* Sc₇IrMo₈O₃₂ [C2/m]: r²SCAN+U (remark: with a line 84% as strong at 500 cm⁻¹) ν of the most intense IR absorption 289 cm-1
* Hf₅N₆H₂ [P3̄m1]: r²SCAN net magnetization 0.0 Bohr magnetons per atom